{"compound": "Re (rhenium)", "space_group": "P6₃/mmc", "system": "freestanding 3.11-nm-thick (101̄0)-oriented thin film, 26 atomic layers, both faces Re-terminated and cut 0.80 Å above the next layer, 300 K, current along [1-210], by projection on atomic spheres", "method": "r2SCAN", "proportion of conductance from surface states in the ballistic limit (weight within 5 Å of the surface exceeding 75%) [%]": 12}